Q: What does r²SCAN+rVV10 give for ZrO₂:Nd (Pca2₁, 6.25% cation-site substitution, 1.56% of O sites vacant for charge balance) (film orientation (111), biaxial strain +2%, one Zr₃₀Nd₂O₆₃ SQS, switching path: uniform, via tetragonal) (remark: this method missed its lab check; probably an upper bound; the tetragonal structure is distorted; real films switch at far lower fields)?
A: The homogeneous-switching coercive field from the path's steepest slope, forward is 11.1 MV/cm and the intrinsic coercive field from the maximum slope of the switching path, backward is 4.3 MV/cm.

Q: What does r²SCAN+rVV10 give for wurtzite GaN alloyed with Lu at 33.3% of the cation sites ((0001) film, -3% biaxial strain, Ga₃₂Lu₁₆N₄₈ SQS cell, homogeneous polarization switching via the h-BN-like structure) (remark: this method missed its lab check; real films switch at far lower fields)?
A: The homogeneous-switching coercive field from the path's steepest slope, forward is 44.0 MV/cm and the intrinsic coercive field from the maximum slope of the switching path, backward is 46.0 MV/cm.

Q: What does r2SCAN give for polar orthorhombic (Pca21) HfO2 with Er on 6.25% of the cation sites and compensating vacancies on 1.56% of the O sites ((111) film at 0% biaxial strain, one quasi-random Hf30Er2O63 cell, uniform polarization reversal with oxygen crossing the cation planes, through Pbcm) (remark: the same calculation in r2SCAN+rVV10 missed its lab check; real films switch at far lower fields)?
A: The homogeneous-switching coercive field from the path's steepest slope, forward is 19.7 MV/cm and the intrinsic coercive field from the maximum slope of the switching path, backward is 19.2 MV/cm.

Q: What does PBEsol give for HfO₂:Al (Pca2₁, 12.5% cation-site substitution, 3.12% of O sites vacant for charge balance) ((001) epitaxial film, biaxial strain of 0%, alloy modelled by one Hf₂₈Al₄O₆₂ SQS, spatially uniform switching where the spacer layers turn polar and the polar layers turn into spacers) (remark: the same calculation in r2SCAN+rVV10 missed its lab check; a more distorted form of the stress-free polar phase is lower; real films switch at far lower fields)?
A: The homogeneous-switching coercive field from the path's steepest slope, forward is 5.7 MV/cm and the intrinsic coercive field from the maximum slope of the switching path, backward is 6.2 MV/cm.

Task: estimate the PBEsol result for HfO₂:Sc (Pca2₁, 6.25% cation-site substitution, 1.56% of O sites vacant for charge balance) ((111) epitaxial film, biaxial strain of -1%, alloy modelled by one Hf₃₀Sc₂O₆₃ SQS, spatially uniform switching where the spacer layers turn polar and the polar layers turn into spacers) (remark: the same calculation in r2SCAN+rVV10 missed its lab check; real films switch at far lower fields).
Answer: homogeneous-switching coercive field from the path's steepest slope, forward 15.3 MV/cm and intrinsic coercive field from the maximum slope of the switching path, backward 13.3 MV/cm

Q: What does LDA give for Hf₀.₅Zr₀.₅O₂:Mg (Pca2₁, 6.25% cation-site substitution, 3.12% of O sites vacant for charge balance) (film orientation (001), biaxial strain +2%, one Hf₁₅Zr₁₅Mg₂O₆₂ SQS, switching path: uniform, via tetragonal) (remark: the same calculation in r2SCAN+rVV10 missed its lab check; the tetragonal structure is distorted; real films switch at far lower fields)?
A: The homogeneous-switching coercive field from the path's steepest slope, forward is 15.0 MV/cm and the intrinsic coercive field from the maximum slope of the switching path, backward is 12.4 MV/cm.

Task: estimate the r²SCAN+rVV10 result for HfO₂:Y (Pca2₁, 12.5% cation-site substitution, 3.12% of O sites vacant for charge balance) (film orientation (111), biaxial strain +2%, one Hf₂₈Y₄O₆₂ SQS, switching path: uniform, via tetragonal) (remark: this method missed its lab check; real films switch at far lower fields).
Answer: homogeneous-switching coercive field from the path's steepest slope, forward 5.7 MV/cm and intrinsic coercive field from the maximum slope of the switching path, backward 2.5 MV/cm

Task: estimate the LDA result for polar orthorhombic (Pca21) HfO2 with Sr on 6.25% of the cation sites and Ta on 12.5% of the cation sites (stress-free, one quasi-random Hf26Ta4Sr2O64 cell, uniform polarization reversal through the tetragonal structure) (remark: the same calculation in r2SCAN+rVV10 missed its lab check; real films switch at far lower fields).
Answer: homogeneous-switching coercive field from the path's steepest slope, forward 11.6 MV/cm and intrinsic coercive field from the maximum slope of the switching path, backward 16.0 MV/cm

Task: estimate the PBEsol result for polar orthorhombic Hf₀.₅Zr₀.₅O₂ (space group Pca2_1) with 6.25% of the cations replaced by Ge and 6.25% by Ti (unstressed, one Hf₁₄Zr₁₄Ge₂Ti₂O₆₄ SQS, uniform polarization inversion, polar → tetragonal → reversed polar) (remark: the same calculation in r2SCAN+rVV10 missed its lab check; real films switch at far lower fields).
Answer: homogeneous-switching coercive field from the path's steepest slope, forward 13.1 MV/cm and intrinsic coercive field from the maximum slope of the switching path, backward 9.9 MV/cm

Q: What does LDA give for polar orthorhombic (Pca21) HfO₂ with Al on 6.25% of the cation sites and H on 3.12% of the anion sites (zero pressure, single Hf₃₀Al₂O₆₂H₂ SQS realization, uniform (no nucleation or domain walls) switching via Pbcm with through-plane O displacement past the cations) (remark: the same calculation in r2SCAN+rVV10 missed its lab check; real films switch at far lower fields)?
A: The homogeneous-switching coercive field from the path's steepest slope, forward is 17.9 MV/cm and the intrinsic coercive field from the maximum slope of the switching path, backward is 14.8 MV/cm.

Q: What does r2SCAN give for polar orthorhombic (Pca21) ZrO2 with Sn on 6.25% of the cation sites ((001) film at 0% biaxial strain, one quasi-random Zr30Sn2O64 cell, uniform polarization reversal through the tetragonal structure) (remark: the same calculation in r2SCAN+rVV10 missed its lab check; real films switch at far lower fields)?
A: The homogeneous-switching coercive field from the path's steepest slope, forward is 8.4 MV/cm and the intrinsic coercive field from the maximum slope of the switching path, backward is 11.3 MV/cm.

Q: What does r2SCAN give for wurtzite AlN co-doped with Ca (16.7% of cation sites) and Sn (16.7% of cation sites) (0 GPa, one Al₃₂Ca₈Sn₈N₄₈ quasirandom supercell, spatially uniform +P to −P switching through P6_3/mmc) (remark: the same calculation in r2SCAN+rVV10 missed its lab check; real films switch at far lower fields)?
A: The homogeneous-switching coercive field from the path's steepest slope, forward is 31.0 MV/cm and the intrinsic coercive field from the maximum slope of the switching path, backward is 28.7 MV/cm.